Computed values

[PET-OMat-S (machine-learned potential)] RhPtAl2 (space group P4/mmm): elastic modulus C11 = 193.8 GPa, elastic modulus C12 = 214.6 GPa, elastic modulus C13 = 141.6 GPa, elastic modulus C33 = 294.6 GPa, elastic modulus C44 = 87.20 GPa
[LDA] Mg4Bi2Se (space group #123) (remark: doubtful: the cell is unstable against strain in DFT): elastic modulus C11 = 91.21 GPa, elastic modulus C12 = 15.61 GPa, elastic modulus C13 = 15.64 GPa, elastic modulus C33 = 98.99 GPa, elastic modulus C44 = 16.57 GPa
[PET-OMAD-S (machine-learned potential)] KGaCuAs2 (space group #115): elastic modulus C11 = 66.00 GPa, elastic modulus C12 = 23.55 GPa, elastic modulus C13 = 19.41 GPa, elastic modulus C33 = 72.42 GPa, elastic modulus C44 = -23.86 GPa
[PBE+D3(BJ)] MgZrO3 (magnesium zirconium trioxide) (space group #99) (remark: doubtful: the cell is unstable against strain in DFT): elastic modulus C11 = 168.1 GPa, elastic modulus C12 = 28.56 GPa, elastic modulus C13 = 57.66 GPa, elastic modulus C33 = 56.54 GPa, elastic modulus C44 = -1676 GPa